Computed values

crystal, space group, case, theory, result, experiment
ordered Sn0.125Si0.375Ge0.5, P3m1, -, GFN1-xTB (tight binding), lowest zone-centre optic mode frequency (negative when imaginary) 36.61 cm⁻¹, -
BaSc2Mg intermetallic, Fm-3m, -, PET-OMat-S (machine-learned potential), formation enthalpy 0.35 eV per atom, -
GaSb2BAs4, P3m1, -, r2SCAN meta-GGA, calculated band-gap energy 0.00 eV, -
La3YAl8 intermetallic, P3m1, -, AM05, density of states within about 0.4 eV of the Fermi energy 0.613 states/eV per atom, -
PbSe2, I4/mcm, -, SevenNet-l3i5 (machine-learned potential), cell volume per atom 27.9 Å³ per atom, -
NbPtAg4 intermetallic, F-43m, -, PET-OMat-S (machine-learned potential), cell volume per atom 17.6 Å³ per atom, -
silver bismuth selenide Ag3BiSe4, C2/m, -, DFT (PBEsol), cell volume per atom 22.2 Å³ per atom, -
Cd2PtAg, Pmmm, on the lattice of Mg2PtAg, HISS, density of states within about 0.2 eV of the Fermi energy 0.236 states/eV per atom; mean Fermi velocity ⟨vF⟩ 12.09 10⁵ m/s, -
perovskite SnBaO3, -, -, r2SCAN meta-GGA, cell length a 4.136 Å; crystal density 7.137 g/cm³; average distance from each atom to its closest neighbor 2.239 Å; average distance d_avg from Sn to the 6 nearest atoms 2.068 Å, "a = 4.117 Å (cubic), density = 7.24 g/cm³"
ordered Ba0.5Sr0.5Ga2, F-43m, -, AM05, cell volume per atom 23.1 Å³ per atom, -
ZrVIr, Imma, -, r2SCAN meta-GGA, intrinsic resistivity at 300 K 29.9 μΩ-cm, -
VWIrPt intermetallic, Pmmm, keeping the VWIrNi lattice, HSE06 hybrid DFT, density of states within about 0.2 eV of the Fermi energy 0.329 states/eV per atom; mean Fermi velocity ⟨vF⟩ 8.250 10⁵ m/s, -